First-principles data

According to SevenNet-0 (machine-learned potential), Cs3H2F in Cmcm, #63 has a compression modulus of 10 GPa.